DFT results

Crystal; Symmetry; Functional; Remark; Result
In2AlNP2; Imm2; MACE-MPA-0 (machine-learned potential); -; "shear modulus (Hill average) 30.18 GPa; Young's modulus (Hill average) 81.19 GPa; Poisson's ratio (Hill average) 0.345; Vickers hardness (empirical estimate) 4.557 GPa; longitudinal speed of sound in a polycrystal 5.251 km/s; transverse speed of sound in a polycrystal 2.552 km/s"
ZrMoN2; Pnma; PET-MAD-S 1.6 (machine-learned potential); -; "shear modulus (Hill average) 158.7 GPa; Young's modulus (Hill average) 395.2 GPa; Poisson's ratio (Hill average) 0.246; longitudinal speed of sound in a polycrystal 7.621 km/s; transverse speed of sound in a polycrystal 4.426 km/s; elastic Debye temperature 656.8 K"
ScCoPt2; P4/mmm; MACE-MPA-0 (machine-learned potential); -; "shear modulus (Hill average) 84.29 GPa; Young's modulus (Hill average) 220.0 GPa; elastic constant C11 264.7 GPa; elastic constant C12 150.5 GPa; elastic constant C13 149.9 GPa; elastic constant C33 262.7 GPa"
Hf2Zr3N5; I4/mmm; PET-MAD-S 1.6 (machine-learned potential); -; "shear modulus (Hill average) 131.8 GPa; Young's modulus (Hill average) 328.2 GPa; elastic constant C11 380.6 GPa; elastic constant C12 188.6 GPa; elastic constant C13 76.32 GPa; elastic constant C33 492.6 GPa"
Ti3Se; No. 63; MACE-MPA-0 (machine-learned potential); -; "shear modulus (Hill average) 51.89 GPa; Young's modulus (Hill average) 138.4 GPa; Poisson's ratio (Hill average) 0.334; longitudinal speed of sound in a polycrystal 6.083 km/s; transverse speed of sound in a polycrystal 3.036 km/s; elastic Debye temperature 399.1 K"
Ba3NiRu2Ir3Sb6; No. 22; PET-OMat-S (machine-learned potential); -; "shear modulus (Hill average) 23.82 GPa; Young's modulus (Hill average) 63.06 GPa; highest zone-centre vibration of the computed cell 218.4 cm⁻¹; Poisson's ratio (Hill average) 0.324; longitudinal speed of sound in a polycrystal 3.243 km/s; transverse speed of sound in a polycrystal 1.655 km/s"
W2Fe3Si; No. 194; r2SCAN; doubtful; "shear modulus (Hill average) 135.9 GPa; Young's modulus (Hill average) 342.7 GPa; elastic constant C11 443.6 GPa; elastic constant C12 153.4 GPa; elastic constant C13 133.2 GPa; elastic constant C33 419.2 GPa"
CaAl2Te4; P4/nbm; PET-OMat-S (machine-learned potential); -; "shear modulus (Hill average) 11.94 GPa; Young's modulus (Hill average) 30.89 GPa; elastic constant C11 31.20 GPa; elastic constant C12 24.66 GPa; elastic constant C13 12.10 GPa; elastic constant C33 69.03 GPa"
Si11Ge; No. 5; PBEsol; -; "shear modulus (Hill average) 59.03 GPa; Young's modulus (Hill average) 140.4 GPa; highest zone-centre vibration of the computed cell 503.6 cm⁻¹; Poisson's ratio (Hill average) 0.189; Vickers hardness (empirical estimate) 8.913 GPa; longitudinal speed of sound in a polycrystal 7.264 km/s"
LaScHfPt2; I-4m2; PET-OMat-S (machine-learned potential); -; "shear modulus (Hill average) 23.70 GPa; Young's modulus (Hill average) 66.05 GPa; elastic constant C11 151.6 GPa; elastic constant C12 77.50 GPa; elastic constant C13 87.90 GPa; elastic constant C33 124.0 GPa"
Ta4Nb4HfTiC10; P2/m; MACE-MPA-0 (machine-learned potential); -; "shear modulus (Hill average) 200.5 GPa; Young's modulus (Hill average) 501.7 GPa; highest zone-centre vibration of the computed cell 695.1 cm⁻¹; energy of mixing from Ta2Nb2TiC5 and Ta2Nb2HfC5 in the R-3m structure 0.794 meV/atom; Poisson's ratio (Hill average) 0.251; longitudinal speed of sound in a polycrystal 7.547 km/s"
SrLa5Au6; Cmmm; MACE-MPA-0 (machine-learned potential); -; "shear modulus (Hill average) 18.77 GPa; Young's modulus (Hill average) 50.79 GPa; Poisson's ratio (Hill average) 0.353; longitudinal speed of sound in a polycrystal 2.876 km/s; transverse speed of sound in a polycrystal 1.371 km/s; elastic Debye temperature 152.6 K"